First-principles data

Within r²SCAN, Ag2 Cu1 Ni1 O4 (space group P2/m, no. 10) (under biaxial strain of -0.5% in the (001) plane) is found to have a N(E) within ~0.2 eV of EF of 0.281 states/eV per atom, a near-EF spin polarization of 7.42 %, a highest spin magnetic moment among all atomic sites of 0.867 Bohr magnetons, an E(ε) − E(0) of 0.613 meV per atom and a ⟨σ∥⟩ (tension positive) of -1.413 GPa.
Within r²SCAN+rVV10, TiTe2 (space group P63/mmc) is found to have a N(E) within ~0.2 eV of EF of 0.356 states/eV per atom.
Within optB88-vdW, 1T-niobium diselenide (space group P3̄m1, no. 164) is found to have a N(E) within ~0.2 eV of EF of 0.624 states/eV per atom and a Fermi-surface average of vF of 4.405 10⁵ m/s.
Ag1 Ba2 Co1 N1 (space group P4/mmm, no. 123) was studied in GGA-PBEsol, where its N(E) within ~0.2 eV of EF equals 0.455 states/eV per atom, its Voigt–Reuss–Hill shear modulus equals 31.20 GPa, its polycrystalline Young's modulus (Hill) equals 80.42 GPa, its elastic stiffness constant C11 equals 107.5 GPa, its elastic stiffness constant C12 equals 24.79 GPa and its elastic stiffness constant C13 equals 24.23 GPa.